Simulation summary

Crystal	Symmetry	Case	Theory	Remark	Surface energy [J/m²]	experiment
brookite TiO2	Pbca	(010) surface, 13.9 Å film	SevenNet-l3i5 (machine-learned potential)	-	0.80	TiO2 (brookite, Pbca): mean surface energy = 1 J/m² (calorimetry)
NiPdGe2 (100)	Pmn2_1	film thickness 8.8 Å	PET-OMat-S (machine-learned potential)	-	1.10	-
GeSn2N4 (010)	P2_1/m	film thickness 8.3 Å	DFT (r2SCAN)	-	1.80	-
stishovite (silicon dioxide)	P4_2/mnm	(110) surface plane, film thickness 15.0 Å	PET-MAD-S 1.6 (machine-learned potential)	-	1.38	SiO2 (amorphous): mean surface energy = 0.26 J/m² (296 K, total surface energy (enthalpy), heat of solution)
TaSi2C3 (11-20)	P3m1	film thickness 9.5 Å	DFT (PBEsol)	-	2.23	-
half-Heusler NiZnSb (110)	-	film thickness 8.3 Å	MACE-MPA-0 (machine-learned potential)	-	0.79	-
Ag2S	Cmcm	(100) surface, 7.0 Å film	DFT (PBEsol)	-	0.47	-
α-PbO2-type SnO2	Pbcn	(001) surface, 10.5 Å film	LAK	doubtful: it includes the strain energy of another functional's geometry	1.80	-
TiTa2Si6 (001)	C222	film thickness 6.6 Å	PET-OMAD-S (machine-learned potential)	-	2.36	-
Li3Mg2	C2/m	(100) surface, 14.4 Å film	DFT (PBE)	-	0.78	-
B2NP (11-20)	R3m	film thickness 4.3 Å	PET-OMAD-S (machine-learned potential)	-	1.14	-
Li2MgZrO4 (100)	I-4m2	film thickness 8.4 Å	DFT (PBEsol)	-	0.93	-